Simulation summary

crystal	system	theory	remark	Ar kinetic energy after reflection [eV]	fraction of incident energy retained by the reflected Ar [%]	polar exit angle θ_f of scattered Ar, measured from the normal [°]	scattering angle of reflected Ar relative to the incident direction [°]
β-Si₃N₄(0001) with surface densities of 6.0 nm⁻² for NH₂ and 6.0 nm⁻² for NH	one impact of a neutral 25 eV Ar atom, incident along the normal, on a line that passes 1.55 Å from H 0.1 Å above the top and 0.40 Å from H 0.8 Å below the top, slab at 0 K	r2SCAN molecular dynamics	not checked against measurements; one trajectory, not a mean	4.64	18.6	15	165
initially clean Si(100)-p(2×2) buckled-dimer surface with F at a coverage of 13.5 × 10¹⁴ cm⁻²	one impact of a neutral 50 eV Ar atom, incident along the surface normal, aim point 0.1 Å from the topmost Si, trajectory 1.30 Å from one F (0.8 Å above the top) and 1.50 Å from another F (0.6 Å above the top), T = 0 K	r2SCAN molecular dynamics	not checked against measurements; the slab is thin for this impact; one trajectory, not a mean	2.04	4.1	22	158
bare (100) face of Si₀.₅Ge₀.₅ reconstructed into a p(2×2) pattern of tilted dimers	one impact of a neutral 35 eV Ar atom, incident along the normal, aimed at a point 0.1 Å from the highest Si atom, on a line that passes 0.10 Å from Si 0.9 Å below the top and 1.97 Å from Ge 3.1 Å below the top, slab at 0 K	r2SCAN molecular dynamics	not checked against measurements; the slab is thin for this impact; one trajectory, not a mean	1.75	5.0	21	159
initially bare W(110), after adding 7.1 Cl per nm²	one impact of a neutral 25 eV Ar atom, incident along the normal, aimed at a point 0.1 Å from the highest atom, which is Cl, on a line that passes 0.08 Å from Cl 1.9 Å above the top and 1.30 Å from W 0.1 Å below the top, slab at 0 K	r2SCAN molecular dynamics	not checked against measurements; one trajectory, not a mean	1.68	6.7	39	141
bare amorphous Al2O3	one impact of a neutral 35 eV Ar atom, incident along the normal, on a line that passes 0.79 Å from O 0.6 Å below the top and 0.88 Å from Al 1.2 Å below the top, slab at 0 K	r2SCAN molecular dynamics	not checked against measurements; one trajectory, not a mean; a learned potential made the glass	1.98	5.6	46	134
monolayer of WS2	one impact of a neutral 25 eV Ar atom, incident along the normal, aimed at a point 0.1 Å from the highest W atom, on a line that passes 1.77 Å from S at the top and 1.80 Å from S at the top, slab at 0 K	r2SCAN molecular dynamics	not checked against measurements; one trajectory, not a mean	6.78	27.1	2	178